DFT results

Hf₂IrSi₂ (No. 71) was studied in HSE06 hybrid DFT (remark: doubtful: it includes the strain energy of another functional's geometry), where its formation energy equals -1.05 eV per atom.

ordered Ga₀.₂₅Al₀.₇₅P₀.₇₅Sb₀.₂₅ (No. 160) was studied in HSE06 hybrid DFT, where its formation energy equals -0.52 eV per atom.

Ti₂TaMn (No. 123) was studied in r2SCAN meta-GGA, where its formation energy equals -0.03 eV per atom.

Sc2Cu3AgAl6 (P-6m2) was studied in DFT (PBEsol), where its formation energy equals -0.31 eV per atom.

Ca2LaCu (P4mm) was studied in HSE06 hybrid DFT (remark: doubtful: it includes the strain energy of another functional's geometry), where its formation energy equals -0.02 eV per atom.

Ti5MoSi4 (P4/m) was studied in PET-OMat-S (machine-learned potential), where its formation energy equals -0.75 eV per atom.

Within HSE06 hybrid DFT, Sc6Rh5Ge (Immm) (remark: doubtful: it includes the strain energy of another functional's geometry) is found to have a formation energy of -1.13 eV per atom.

Within r2SCAN meta-GGA, BaYAg2 (P4/mmm) is found to have a formation energy of -0.26 eV per atom.